Simulation summary

With PBEsol, we obtain for RuCoNiCu2Al5 [Amm2] (-3.6% uniaxial strain along [001], other dimensions held) a density of states within about 0.2 eV of the Fermi level of 0.290 states/eV per atom, a largest spin moment on one atom of 0.000 μB, an energy relative to the unstrained cell of 15.97 meV/atom and a uniaxial stress, positive in tension of -11.95 GPa.